crystal  system  theory  remark  result
F in fcc Ir (at the Σ3 (111)[11̄0] coherent twin STGB)  substitutional (Ir replaced), solute loading 1.3 atoms per nm²  PBEsol + spin-orbit coupling + Landauer transport  the same calculation in r2SCAN missed its lab check on pure metals' clean boundaries; may not be converged  specific resistance added to the clean boundary's 0.131 fΩ m²; specific resistance 0.269 fΩ m²; mean electron reflection probability 32.8 %; Landauer conductance per area 1.219 ×10¹⁵ S/m²
CH₃CNCH₂* → CH₃C* + CH₂N* on the Al/Cu-terminated θ-CuAl₂(101) surface  -  RPBE//rev-vdW-DF2  -  activation barrier from the adsorbed reactant 1.59 eV
Sn on Ni's site in amorphous Ni60Nb40  mean over sites  PBEsol on r²SCAN geometries  not checked against measurements; a learned potential made the glass; only 2 sites gave a value  substitution energy (against bulk Sn and bulk Ni) 0.78 eV
amorphous In-Ga-Zn-O (In:Ga:Zn = 1:3:2)  Zn atom (bonded to 4 O; 3.95 Å from the defect) at an O vacancy (charge 0; the missing O was bonded to 1 In, 2 Ga and 1 Zn; nearest metals In at 1.6 Å, Ga at 2.0 Å, Zn at 2.1 Å, Ga at 2.2 Å and Zn at 3.6 Å)  DFT-r2SCAN  not checked against measurements; a learned potential made the glass; with the core hole its sign may differ  initial-state Zn 1s binding-energy shift (relative to its element's mean in the defect-free film) 0.56 eV; initial-state Zn 1s binding-energy shift (relative to the same atom without the defect) 0.17 eV